Simulation summary

[r2SCAN] cubic Ni3PdCu2Sn2 in Pn-3m, no. 224: density = 9.804 g/cm³, mean distance to the nearest neighbour = 2.611 Å, lattice constant a = 6.029 Å, mean distance from Ni to its 8 nearest neighbours = 2.611 Å, mean distance from Pd to its 8 nearest neighbours = 2.611 Å
[HSE06] monoclinic MgZn2O3 in Pm, no. 6, neutral Mg vacancy defect (site 2 of 2), 24-atom cell, chemical potentials of the pure elements (remark: doubtful: it includes the strain energy of another functional's geometry): formation energy = 9.03 eV
[r2SCAN] monoclinic LaRuSn in C2/m, no. 12, (001) face, slab thickness = 14.9 Å: density of states within about 0.2 eV of the Fermi level = 0.426 states/eV per atom
[r2SCAN] beta-K2SO4-type Ba2SiO4, Nb substituting for Si, sublattice concentration 1/4: net spin moment of the cell = 0.999 μB
[PBEsol] tetragonal CaNiO3 in I4/mcm, no. 140, (100) face, slab thickness = 5.0 Å: net magnetic moment = 0.00 μB per atom
[vdW-DF-cx] orthorhombic Cu2HgGeS2Te2 in Fmm2, no. 42, Mg substituting for Cu, sublattice concentration 1/8 (remark: doubtful: it includes the strain energy of another functional's geometry): substitution energy = -1.48 eV
[v2-sregTM] Mn2FeAl3 in P4/mmm: net magnetic moment = 0.71 μB per atom
[rVV10] rhombohedral PtTe in R-3m, no. 166, Nb substituting for Pt, sublattice concentration 1/14: substitution energy = 0.30 eV
[PBEsol] rhombohedral LaLuO3 in R-3, no. 148, (0001) face, slab thickness = 10.2 Å: electron affinity = 0.88 eV
[optB86b-vdW] Fe4Al3Si in P4/mmm, Pb substituting for Al (14-fold site), 1 in 12: density of states within about 0.4 eV of the Fermi level = 0.986 states/eV per atom, spin polarisation near the Fermi level = -32.98 %, net spin moment of the cell = 5.128 μB, largest spin moment on one atom = 0.579 μB
[PBEsol0] monoclinic Ga5BAs6 in Pm, no. 6: calculated band gap = 1.72 eV
[HSE06] tetragonal Co2Ni in I41/amd, no. 141, (001) face, slab thickness = 5.2 Å (remark: doubtful: it includes the strain energy of another functional's geometry): surface energy = 1.49 J/m²
[LDA] monoclinic Li2HgHF6 in C2/m, no. 12, neutral F vacancy defect (next to 1 Hg and 2 Li), 30-atom cell, chemical potentials of the pure elements (remark: doubtful: it includes the strain energy of another functional's geometry): formation energy = 1.46 eV
[r2SCAN] Rh2NiSn in Fm-3m, Fe substituting for Ni, 1 in 8 (remark: doubtful: the cells may be in different spin or electronic states, so their differences needn't come from the stated change): density of states within about 0.4 eV of the Fermi level = 0.762 states/eV per atom, spin polarisation near the Fermi level = -61.47 %, net spin moment of the cell = 12.78 μB
[r2SCAN] hexagonal Hf3CoNi2Al3 in P-62m, no. 189: density = 9.518 g/cm³, mean distance to the nearest neighbour = 2.549 Å, lattice constant a = 6.776 Å, lattice constant c = 3.478 Å, mean distance from Hf to its 11 nearest neighbours = 2.840 Å
[PBEsol] tetragonal CuO in I4/m, no. 87, neutral H interstitial, simulation box of 32 atoms: density of states within about 0.4 eV of the Fermi level = 0.533 states/eV per atom